Calculations on a Si dangling bond (backed by three O) with added H near the interface of SiO2 on Si(001) (model 2) (2.6 angstroms inside the SiO₂ (amorphous) from interface 1) with HSE (remark: one site in one model; its depth differs with its charge; a lower structure may be missing; this method missed its lab check) yield a binding energy (positive if bound) relative to interstitial H 5.3 Å into the amorphous SiO2 (Fermi level at the VBM of Si) of 2.86 eV.